At the ωB97M-V/C-PCM//B3LYP-D4 level, the aqueous cleavage of the Si-N bond of SiF2-NH in the ring SiF2NH(SiH2NH)3 (a cluster model of silicon nitride) by HF with H3O⁺ (3 further explicit waters, etchant at 1 mol/L, its parts already together, associative path) (remark: this method missed its lab check; the change with temperature is unreliable; another path, with a much lower barrier, may be taken instead; ωB97M-V's Si-N barriers are far below those from measured etch rates) shows a log10 of the pseudo-first-order Eyring rate constant per bond in s⁻¹ at 80 °C and 1 mol/L preassociated etchant of 5.2.
At the r2SCAN meta-GGA level, an In atom (neighbours O at 2.02, 2.11, 2.16 and 2.30 Å; H at 2.37 Å; nearest metal Zn at 2.80 Å; 2.32 Å from the defect) at an O vacancy holding one H (charge 0; as H on metal; the missing O was bonded to 3 In; nearest metals In at 2.2 Å, In at 2.3 Å, In at 2.4 Å, Zn at 3.2 Å and In at 3.7 Å) in amorphous InGaZnO4 of low density (4.75 g/cm³) (remark: not checked against measurements; a learned potential made the glass; it may ionize in a larger cell; this method's Ga and In couplings were 30 to 70% too small in two measured radicals; the isotropic part lacks core polarization; this form is never the stable one in HSE06) shows an a_iso(¹¹⁵In) of 448 MHz, a ¹¹⁵In hyperfine coupling tensor principal component (smallest in magnitude) of 406 MHz, a second-strongest principal hyperfine coupling to the indium-115 nucleus of 412 MHz and a ¹¹⁵In A-tensor principal value (largest by absolute value) of 526 MHz.
At the PBE0-D3(BJ)/SMD//B3LYP-D4 level, H3PO4-mediated Y–O bond scission in the Y2O3 model cluster YCl2(H2O)-OY(OH)2(H2O) in water (3 additional explicit water molecules, 1 M etchant, alternative to the lowest pathway found, incoming group binds to the metal first) (remark: this method missed its lab check; the metal has fewer neighbors than in many solids, so may react far more easily than its film; the metal may hold too few waters; ωB97M-V's barriers on metals are below measured ones; forms with a further bridge, which can be much lower, were left out) shows a Gibbs energy of activation at 25 °C taken as the largest increase from the reactants or any preceding minimum of 40.1 kJ/mol.
According to r2SCAN+rVV10, the reaction Sn-O + HCl → Sn-Cl + H-O of one molecule with one Sn-O bond in amorphous SnO2 network (single reaction site picked for a low TS: breaking bond 1.92 Å, first shell of attacked Sn 6 O, first shell of leaving O 2 Sn, angle at leaving atom 140°) (remark: this method missed its lab check on reaction energies; a learned potential made the glass; other bonds change too; the search is unsure in glasses with a metal; the molecule falls apart with no barrier; the attacked bond doesn't fully break) has a reaction energy relative to the gas-phase molecule and the pristine glass (negative = exothermic) of -0.34 eV.
According to r2SCAN+rVV10, the reaction O-VCl3* + H2O + H2O → O-VCl2(OH)* + HCl + H2O (co-reactant's ligand exchange; following O-H* + VCl4 → O-VCl3* + HCl; the grafted V is bonded to one O and one OH of the surface) on α-cristobalite SiO2(101) with single silanols (one OH per surface Si) at 4.9 per nm² (1.63 nm² surface cell) (remark: this method missed its lab check on barriers) has an activation barrier relative to the adsorbed state of 0.86 eV, a ΔE_TS with reactants at infinite separation as reference of -0.76 eV, a ΔE‡_rev (adsorbed products) of 0.01 eV and an E_a,overall incl. desorption (largest energy increase from any state to a later one) of 1.66 eV.
According to r2SCAN+rVV10, the ligand transfer F* + TiCl4 → Cl* + TiFCl3, which hands Cl to a top Sn atom (originally bonded to 6 F; already with 1 Cl in place of as many F) on SnF4(001) (1.65 nm² cell) (remark: the product has a lower form) has a zero-point contribution to the reaction energy with reactants and products both at infinite separation of 0.01 eV.
According to r2SCAN+rVV10, Pb adatom on a free-standing 1T-PtSe2 monolayer containing a single top-layer Se vacancy (remark: this method missed its lab check; may not be converged) has an E_bind at the most favourable binding site, free-atom reference, positive when bound of 3.90 eV, a relative energy of the permeation transition state (reference: isolated atom) of -0.96 eV, an energy change on moving one Pb atom from the bulk to its most stable site of -0.79 eV, an energy relative to bulk Pb at the transition state for passing through of 2.15 eV, an energy relative to an adatom on the pristine sheet at its deepest site of -2.36 eV and an energy change from an adatom on the pristine sheet to the transition state for crossing the sheet of 0.58 eV.
According to r2SCAN+rVV10, the reaction B(C2H5)3(g) → B(C2H5)2* + C2H5* (dissociative adsorption; B(C2H5)2 goes to the N atom and C2H5 to the Al atom) at two bonded surface atoms (bare Al and bare N) on clean (10-10) surface of AlN (1.23 nm² supercell) (remark: so low a frequency is only rough) has a lower bound for the imaginary frequency ν‡ at the saddle point of 144 cm-1.
At the RPBE//rev-vdW-DF2 level, Hf(NH)I4(a) → HfI4(a) + NH(a), HfN(100), Hf/N termination (remark: this method puts whole depositions too far uphill) shows a reaction energy relative to isolated adsorbed species, without coadsorbate interactions of 0.88 eV.
According to r2SCAN+rVV10, the reaction O-H* + TiI4 → O-TiI3* + HI (first ligand exchange) on hydroxylated α-Al2O3(0001), with 15.3 bridging OH per nm² (1.37 nm² cell) has a highest occupied orbital energy E_HOMO of the unreacted slab (vacuum level at zero) of -5.57 eV, a vacuum-aligned lowest empty level of the slab before the surface reaction of -0.60 eV, an energy of the slab's highest occupied state with respect to vacuum after reaction and desorption of any gaseous byproduct of -6.33 eV and a vacuum-referenced LUMO level of the slab after the step and desorption of any gaseous product of -4.59 eV.
According to r2SCAN+rVV10, Na-doped tetragonal (P42/nmc) HfO2 with Na on 6.25% of cation sites and compensating vacancies on 4.69% of O sites (zero pressure, one Hf30Na2O61 SQS) (remark: the tetragonal cell is distorted, and is tetragonal only on average) has a density of 10.022 g/cc and an effective polar vibrational mode frequency of 262 cm-1.
According to r2SCAN+rVV10, a single adatom of Co on Mo(110) with one quarter of its top-layer sites taken by Ti (remark: this method missed its lab check on metal adatoms; functionals disagree on its spin; the added element's arrangement is assumed) has an E_b of the adatom relative to the free atom (negative = bound) of -4.307 eV.
According to HSE06 on r2SCAN geometries, an O atom (bonded to 2 In and 2 Zn; 3.13 Å from the defect) at an O vacancy holding one H (charge +1; as H on metal; the missing O was bonded to 3 In and 1 Zn; nearest metals In at 2.1 Å, Zn at 2.4 Å, In at 2.6 Å, In at 2.7 Å and In at 3.0 Å) in amorphous In-Zn oxide (In:Zn = 2:1) (remark: such values missed their lab check; a learned potential made the glass; includes a lasting rearrangement of the glass) has a C_Q (e²qQ/h) of ¹⁷O of 3.06 MHz.
At the r2SCAN meta-GGA level, substitutional Cd on the Ga site at the Ga-core 30° Shockley partial in GaSb (gallium(III) antimonide) (F-43m) (Burgers vector 1/6⟨112⟩, line along ⟨110⟩, glide plane (111), core structure: glide set, with its core atoms paired along the line, one defect per 17.3 Å of line) (remark: this method missed its lab check in Si; includes the potential of a charged line, which depends on the cell) shows a binding energy to the dislocation (positive = attractive) at a Fermi level 0.09 eV above the VBM of 0.18 eV and a binding energy to the dislocation (positive = attractive) at a Fermi level 0.36 eV above the VBM of 0.18 eV.
At the r2SCAN meta-GGA level, interstitial F complexed with Li on the Ga site in wurtzite gallium(III) nitride (μ_tot(q = -1) = 0 μB, μ_tot(q = -2) = 1 μB) (remark: a lower electronic state was found; such values missed their lab check) shows an energy released on relaxing charge state -1 from the equilibrium geometry of charge state -2 to its own of 1.30 eV.
According to RPBE on r2SCAN+rVV10 geometries, Ca single atom + 2 V_Se2 (adjacent columns) in free-standing 1H-WSe2 monolayer (remark: not checked against measurements; an electronic state is unsure; the highest hop lies on one face, not in the crossing; assumes that the spin changes freely; leaving the opening costs more) has a cross-layer diffusion barrier starting at the landing site of 2.01 eV.
According to DD-r2SCAN, interstitial H complexed with a substitutional As dopant in cubic diamond (carbon) (overall spin moment 1 μB when the defect charge is +1, 0 μB when it is 0, metastable arrangement when it is 0) (remark: the pair isn't bound at some charges; such values missed their lab check) has an energy released on relaxing charge state +1 from the equilibrium geometry of charge state 0 to its own of 0.24 eV, a S (q = +1, from the q = 0 geometry) of 2.3, an effective phonon energy at charge +1, +1/0 configuration coordinate of 101 meV, an energy released on relaxing charge state 0 from the equilibrium geometry of charge state +1 to its own of 0.27 eV, a S (q = 0, from the q = +1 geometry) of 2.9 and an effective phonon energy at charge 0, +1/0 configuration coordinate of 94 meV.
At the binary-encounter-Bethe (BEB) theory on G0W0 levels//ωB97X-D3(BJ) level, gaseous SeH(OtBu) (name: (tert-butoxo)hydridoselenium) (remark: not checked against measurements) shows an electron energy at which the ionization cross section peaks of 72 eV.
At the r2SCAN+rVV10 level, a surface Si atom (bonded to 3 Si, and to Cl of the adsorbate; 1.2 Å below the adsorbate-free surface's top heavy atom) beside reacted ZrCl4 (split into Cl3Zr (on Si) and Cl (on Si)) on bare Si(111), with adatoms and rest atoms (2×2) (coverage 0.65 per nm²) (remark: the real surface's full reconstruction is left out; other products may be lower) shows an internuclear distance of the silicon-silicon bond of 2.34 Å and a Si–Cl bond length to the adsorbate of 2.09 Å.
At the DFT (PBEsol) level, molybdenum as a solute on the (110) face of W (wolfram) (Im-3m) (unreconstructed vicinal (5 4 -1) surface, steps along [1-11], terrace width 11.6 Å, one Mo per 8.2 Å of step length, Mo substituting for a surface-layer W atom at the foot of the step) shows a height relative to the unrelaxed step edge of -2.19 Å, a lateral offset from the unrelaxed step edge toward the lower terrace of 1.32 Å and a nearest Mo–W separation of 2.67 Å.
At the r2SCAN on HSE06 geometries level, Al on Ga's site next to Ti on Ga's site in beta-Ga2O3 (C2/m) (charge 0, spin 1/2, on the Ga site with 6 O at a mean 2.00 Å and the Ga site with 6 O at a mean 2.00 Å, about C1 symmetry, nucleus: Ga with 6 O at 1.93 to 2.08 Å, 3.08 Å from the atom with the most spin) (remark: rough, as it's sensitive to the k-mesh; the isotropic part lacks core polarization; in a test radical the isotropic part was over 25% off the all-electron value) shows an A_iso(⁶⁹Ga) of 213 MHz and a ⁶⁹Ga anisotropic hyperfine parameter b (A∥ = a + 2b) of 1.26 MHz.
At the harmonic transition-state theory on r2SCAN+rVV10//rev-vdW-DF2 level, dissociation of adsorbed Ru(cyclo[CCHCHCHCHCH]) into Ru* and cyclo[CCHCHCHCHCH]* on Ru(0001) (remark: the same calculation in rev-vdW-DF2 missed its lab check on barriers; an adsorbate's ring lies on the surface, and has nearly left its metal) shows a decadic logarithm of the forward rate coefficient in s⁻¹ at 200 °C of 8.5, a decadic logarithm of the forward rate coefficient in s⁻¹ at 300 °C of 9.3 and a decadic logarithm of the forward rate coefficient in s⁻¹ at 400 °C of 9.8.
According to LAK on r2SCAN+rVV10 geometries, HfS2 (P-3m1) with Cl on 5.56% of the S sites (1.7×10²¹ cm⁻³) (bulk layered crystal, periodic array of neutral dopants, at the undoped r2SCAN+rVV10 lattice, no spin-orbit coupling) (remark: the same calculation in HSE06 missed its lab check) has a computed dopant-induced band-gap change ΔE_g between host-derived band edges of 0.122 eV.
According to LAK ΔSCF on r2SCAN geometries, an O atom (neighbours Ga at 1.90 Å (which has 4 O), Ga at 1.93 Å (3 O), Zn at 2.06 Å (4 O), Zn at 2.20 Å (4 O); 2.77 Å from the defect) at an O vacancy holding one H (charge +1; as H on metal; the missing O was bonded to 2 Ga and 1 Zn; nearest metals Ga at 1.8 Å, Ga at 2.7 Å, Zn at 3.0 Å, Zn at 3.5 Å and Ga at 3.6 Å) in amorphous Ga-Zn-O with Ga:Zn = 1:1 (remark: not checked against measurements; a learned potential made the glass; without the cell's charged background, about 0.2 eV higher per unit of positive charge) has an O 1s core-level binding energy shift relative to the O average in the defect-free film of 0.90 eV.